First-principles data

formula & space group & case & functional & γ_surf [J/m^2] \\
\hline
Zr6N5 & C2/m, #12 & (20-1)-oriented surface & DFT (r2SCAN) & 1.63 \\
V2W & Fd-3m, #227 & (211)-oriented surface & DFT (r2SCAN) & 3.35 \\